Crystal; Symmetry; System; Method; Remark; Highest-frequency Γ mode without LO–TO splitting [cm^-1]
Ni3AgAl4; Cmmm; -; PET-OMat-S (machine-learned potential); without LO-TO splitting; 346
marcasite-type RuAs2; Pnnm; -; DFT-PBEsol; without LO-TO splitting; 306
molybdenum disulphide (MoS2); -; nanosheet, uniaxially strained by -2% along a shortest lattice vector; REBO (force field); without LO-TO splitting; 504
Mn2SeTe; P-4m2; on the lattice of Cd2SeTe; DFT-PBE; without LO-TO splitting; 167